Cs2PbCdBr6 [P4/mmm] by PET-OMat-S (machine-learned potential) -> ΔH_f -1.40 eV per atom
HfZrSe4 [P-3m1], -1% biaxial strain in the (0001) plane by PBE+D3(BJ) (remark: without LO-TO splitting) -> highest optical phonon frequency at Γ 264 cm^-1
tetragonal Cs2AuF4 [I4/mmm, #139], (001)-plane biaxial strain: +1.2% by DFT (PBEsol) -> lattice constant a 4.741 angstrom, cell length c 13.68 angstrom, density 5.818 g/cm3, mean nearest-neighbour distance 2.390 angstrom, shortest Au–neighbor distance in the first coordination shell 2.053 angstrom, longest Au–neighbour distance in the first coordination sphere 2.371 angstrom
Si6C4SnGe [P1], +1% biaxial strain in the (001) plane by DFT (r2SCAN) -> V/N 13.9 A^3/atom
Bi6SSe2Te6, freestanding sheet by hybrid DFT (HSE06) (remark: doubtful) -> ionisation energy 5.80 eV
LiIn3As2Se2 [P-4m2] by DFT (PBEsol) -> density 5.071 g/cm3, mean nearest-neighbour distance 2.585 angstrom, lattice constant a 4.255 angstrom, cell length c 11.92 angstrom, mean Li-site bond distance (CN = 4) 2.525 angstrom
rhombohedral LaLuCO [R3m, #160], +3% strain applied along the [0001] axis by DFT (PBEsol) -> elastic strain energy 6.456 meV/atom, tension-positive uniaxial stress 4.573 GPa
tetragonal Cd2SiO4 [I4/mmm, #139], same cell size and shape as Ca2SiO4 by DFT (PBE) -> mean nearest-neighbour distance 1.941 angstrom, mean Cd-site bond distance (CN = 9) 2.511 angstrom
RbAu3Se2 [P-3m1], +1.2% biaxial strain in the (0001) plane by GLLB-SC -> m_e* 0.38 m0
monoclinic CoPt7Ni6 [C2/m, #12], +1% strain applied along the [001] axis by DFT-LDA -> longest Ni–neighbour distance in the first coordination sphere 2.684 angstrom, average strain perpendicular to the loading direction -0.368 %
tetragonal ordered Hf0.5Ti0.5O2 [I-4m2, #119], (100)-plane biaxial strain: -3%, cell clamped out of plane by DFT (PBE) -> mean nearest-neighbour distance 1.955 angstrom, shortest Hf–neighbor distance in the first coordination shell 1.981 angstrom, longest Hf–neighbour distance in the first coordination sphere 2.171 angstrom
rhombohedral LuGaAl2O6 [R3, #146], (10-10)-plane biaxial strain: +2.4%, cell clamped out of plane by DFT (PBE) -> mean nearest-neighbour distance 1.946 angstrom, shortest Al–neighbor distance in the first coordination shell 1.881 angstrom, longest Al–neighbour distance in the first coordination sphere 2.092 angstrom
hexagonal NbMoS4 [P-6m2, #187] by PBE+D3(BJ) -> lowest optical-branch frequency at the BZ center (negative for an imaginary mode) 29.74 cm^-1
cubic Ba2RuTaO6 [Fm-3m, #225] by DFT (PBEsol) -> magnetic moment per atom 0.10 μB per atom
cubic Cs3CrO3 [P213, #198] by PBE+U -> magnetic moment per atom 0.43 μB per atom
orthorhombic RuAl2 [Fddd, #70], uniaxial [100] strain of +2%, laterally clamped by DFT (PBEsol) (remark: doubtful: the gap is so narrow that the bands may be crossed or inverted) -> calculated direct gap E_g,dir 1.169 eV